orthorhombic Y₅Pd₄Ge₆ (Immm) / DFT-r2SCAN / mean Y Bader volume: 15.7 Å³ / mean Pd Bader volume: 21.7 Å³ / mean Ge Bader volume: 21.7 Å³
orthorhombic ScNiSi₃ (Cmmm) / DFT-r2SCAN / mean Sc Bader volume: 11.0 Å³ / mean Ni Bader volume: 15.2 Å³ / mean Si Bader volume: 16.4 Å³